First-principles data

Crystal; Symmetry; System; Method; Remark; Ionization energy [eV]
ordered Sc0.5Ga0.5N; P3m1, no. 156; (11-20)-oriented surface, 5.1 Å film; HSE06; -; 5.05
MgCdZn3Se5; Imm2; (100) surface, 8.2 Å film; BLYP; -; 5.42
As4Sr3; Fdd2, no. 43; (010)-oriented surface, 8.9 Å film; HSE06@PBE; -; 3.62
ordered Sc0.5In0.5N; R-3m, no. 166; (11-20)-oriented surface, 6.6 Å film; GGA-PBE; -; 4.36
AsCdCs4P; R3m, no. 160; (11-20)-oriented surface, 6.2 Å film; HSE06@PBE; -; 2.03
PtSiZr; F-43m, no. 216; (110)-oriented surface, 10.7 Å film; LDA; -; 3.75
CsGaS2-mC16; -; (001)-oriented surface, 8.3 Å film; HSE06@PBE; -; 6.00
WMoSe4; Pmmn; sheet, 5 layers; HSE06@PBE; -; 4.99
BaPSe3; P21/c; (010) surface, 8.1 Å film; HSE06@PBE; doubtful: the step to a band edge, which was taken from another method's bands, may not hold here; 4.55
Ga6TeSe2S3; -; sheet; HSE06@PBE; doubtful; 6.56
CdHg4SeTe4; R3m, no. 160; (11-20)-oriented surface, 9.1 Å film; GGA-PBEsol; -; 5.03
MoTeSe; C2/m; sheet, 2 layers; HSE06@PBE; -; 5.03